Calculated properties

- unsupported (111) nanosheet comprising 2 cationic layers of orthorhombic Pca21-ZrO2, polar along c, unpassivated, lateral cell optimized, areas and face polarities as cut: one-shot HSE06 on r2SCAN+rVV10 orbitals and geometries (remark: not checked against measurements; the film left that phase as it relaxed, and what it became depends on the search; the k-mesh can miss a band edge) ionization energy (IE) of the surface toward which the polarization points 8.21 eV, IP (P⁻ surface) 8.56 eV, Eea (positively polarised face) 2.37 eV, electron affinity (EA) on the face with negative polarisation charge 2.72 eV, calculated bandgap (counting any surface states) 5.84 eV
- a free-standing (010) film of 6 cation layers cut from polar orthorhombic (Pca21) Hf0.5Zr0.5O2, polar axis c, Hf and Zr in alternate planes, 2×1 cell, bare: HSE06 on r2SCAN+rVV10 geometries (remark: this method missed its lab check; the k-mesh can miss a band edge) ionisation energy from the bulk band edge (mean of both faces) 9.18 eV
- free-standing (-101) slab of monoclinic (P21/c) HfO2 with 8 cation layers, 2 H2O adsorbed on each surface per 35 Å² cell: one-shot HSE06 on r2SCAN+rVV10 orbitals and geometries (remark: not checked against measurements; sensitive to the arrangement of H; the k-mesh can miss a band edge) ionization energy averaged over both surfaces 7.30 eV, electron affinity χ (two-surface average) 1.44 eV, calculated bandgap (counting any surface states) 5.86 eV
- unsupported (001) thin film of I41/amd anatase TiO2 with a thickness of 6 metal-atom layers, 2×2 supercell, 2 × (O adsorbed as peroxide) per 57 Å² cell on each surface: r2SCAN+rVV10 (remark: not checked against measurements; the k-mesh can miss a band edge) ionization energy averaged over both surfaces 6.85 eV, electron affinity χ (two-surface average) 5.25 eV, calculated bandgap (counting any surface states) 1.60 eV
- free-standing (-111) slab of monoclinic (P21/c) HfO2 with 6 cation layers, bare, doped with 1 Ce for Hf per 44 Å² cell, dopants in the outermost cation layer: r2SCAN+rVV10 (remark: not checked against measurements; the k-mesh can miss a band edge) ionization energy of the surface near the dopants 6.34 eV, ionization energy at the surface far from the dopants 6.85 eV, electron affinity of the surface near the dopants 4.19 eV, EEA at the face opposite the dopant side 4.69 eV, calculated bandgap (counting any surface states) 2.15 eV
- a free-standing (010) film of 10 cation layers cut from θ (C2/m) Al2O3, indexed on a 11.8 × 2.9 × 5.6 Å cell, bare: one-shot HSE06 on r2SCAN+rVV10 orbitals and geometries (remark: not checked against measurements; the k-mesh can miss a band edge) ionization energy averaged over both surfaces 7.50 eV, electron affinity χ (two-surface average) 2.97 eV, calculated bandgap (counting any surface states) 4.53 eV
- unsupported (100) nanosheet of 6 cation layers taken from the Pbcn polymorph of SnO2 (isostructural with α-PbO2), indexing cell: 4.7 × 5.7 × 5.2 Å, adsorbates: none: r2SCAN+rVV10 (remark: the same calculation in HSE06 missed its lab check; the k-mesh can miss a band edge) ionisation energy from the bulk band edge (mean of both faces) 8.93 eV
- free-standing (-111) slab of monoclinic (P21/c) HfO2 with 6 cation layers, bare, doped with 1 Ti for Hf per 44 Å² cell, dopants in the middle layers: one-shot HSE06 on r2SCAN+rVV10 orbitals and geometries (remark: not checked against measurements; the k-mesh can miss a band edge) ionization potential (IP) at the face with the higher vacuum level 7.60 eV, surface ionization potential on the side where the vacuum level lies lower 7.50 eV, electron affinity of the surface with the higher vacuum level 2.96 eV, EA (lower-vacuum-level face) 2.86 eV, calculated bandgap (counting any surface states) 4.64 eV
- a free-standing (100) film of 2 cation layers cut from body-centred tetragonal (P42/mnm) ZnO, indexed on a 5.5 × 5.5 × 3.3 Å cell, bare: HSE06 on r2SCAN+rVV10 geometries (remark: not checked against measurements; the k-mesh can miss a band edge) ionization energy averaged over both surfaces 6.29 eV, electron affinity χ (two-surface average) 3.19 eV, calculated bandgap (counting any surface states) 3.10 eV
- substrate-free film of 2 cation layers cut parallel to (0001) from a wurtzite-type AlN crystal (P63mc), bare, faces named by its polarization as cut: HSE06 on r2SCAN+rVV10 geometries (remark: not checked against measurements; the film left that phase as it relaxed, and what it became depends on the search; the k-mesh can miss a band edge) ionization energy (IE) of the surface toward which the polarization points 6.48 eV, IP (P⁻ surface) 6.48 eV, Eea (positively polarised face) 1.38 eV, electron affinity (EA) on the face with negative polarisation charge 1.38 eV, calculated bandgap (counting any surface states) 5.10 eV